DFT results

Q: What does r2SCAN meta-GGA give for 1.56 at.% Zn-substituted Ge (Fd-3m, impurity density 6.8×10²⁰ cm⁻³) (periodically doped with neutral impurities, r2SCAN cell parameters from before doping, excluding SOC, CB edge read at the L point) (remark: not checked against measurements)?
A: The conduction band energy at the Γ point with respect to the CBM in the pristine host is -0.061 eV, the change in Γ-valley energy upon doping, measured from the conduction band edge is 0.028 eV, the CBM-referenced energy of the pristine host's conduction valley at 0.81 of the Γ→X path is 0.346 eV and the doping-induced change in the Δ-valley energy (k = 0.81 ΓX) relative to the conduction band edge is -0.010 eV.

Q: What does ωB97X-D3(BJ) give for the gas-phase ligand exchange Ti(N(CH3)2)2Cl2 + SiH3N(CH3)2 → Ti(N(CH3)2)3Cl + SiH3Cl?
A: The R_Ti–Cl (reacting bond in reactant 1) is 2.23 Å, the Mayer bond order (MBO) of the reactive Ti–Cl bond in the first reactant is 1.03, the Ti Hirshfeld charge (first reactant) is 0.45 e, the bond distance d(Si–N) (reactant 2, reacting bond) is 1.72 Å, the Mayer bond index for the Si-N bond that reacts in the second reactant is 1.11 and the Hirshfeld charge on Si in the second reactant is 0.34 e.